non-crystalline InGaZnO₄ formed by cooling at 270 kelvin per picosecond, O atom (bonded to 1 In and 3 Zn; 2.67 Å from the defect) at an O vacancy holding two H (charge 0; as two H on metals; the missing O was bonded to 1 In, 1 Ga and 2 Zn; nearest metals Ga at 1.8 Å, Zn at 2.0 Å, In at 2.2 Å, Zn at 2.3 Å and In at 3.6 Å) by HSE06 on r2SCAN geometries (remark: such values missed their lab check; a learned potential made the glass) -> quadrupole coupling C_Q of ¹⁷O 1.25 MHz
amorphous In2O3, O atom (bonded to 5 In; 2.95 Å from the defect) at an O vacancy (charge 0; the missing O was bonded to 3 In; nearest metals In at 1.5 Å, In at 1.8 Å, In at 3.0 Å, In at 3.6 Å and In at 3.7 Å) by LAK on r2SCAN geometries (remark: such values missed their lab check; a learned potential made the glass) -> quadrupole coupling C_Q of ¹⁷O -1.06 MHz
amorphous gallium-zinc oxide (2:1 Ga:Zn), O atom (bonded to 2 Ga and 1 Zn at 1.85 to 1.96 Å), defect-free, quenched sample 2 by HSE06 on r2SCAN geometries (remark: such values missed their lab check; a learned potential made the glass) -> quadrupole coupling C_Q of ¹⁷O 5.90 MHz
amorphous In-Ga-Zn oxide (In:Ga:Zn = 2:1:1), O atom (bonded to 2 In and 1 Ga; 2.30 Å from the defect) at an O vacancy (charge +2; the missing O was bonded to 2 In and 1 Ga; nearest metals In at 2.3 Å, Ga at 2.4 Å, In at 2.4 Å, In at 2.7 Å and Ga at 3.5 Å) by r²SCAN (remark: such values missed their lab check; a learned potential made the glass; includes a lasting rearrangement of the glass) -> quadrupole coupling C_Q of ¹⁷O 4.92 MHz, field-gradient asymmetry η 0.25